First-principles data

When Ge_Hf in HfO4Zr (Pc, #7) (spin-polarized, total moment 1 μB at charge state +1 and 0 μB at charge state 0) is calculated with HISS (remark: the host also self-traps holes; such values missed their lab check), the vertical photoionization energy (hole release from charge +1) is 2.79 eV.
When S on N's site in wurtzite AlN (P63mc) (net spin 0 μB at charge +1 and 1 μB at charge 0) is calculated with r2SCAN (remark: such energies were too low in their lab check), the vertical photoionization energy (electron release from charge 0) is 1.65 eV and the vertical emission energy if radiative (hole capture at charge 0) is 3.26 eV.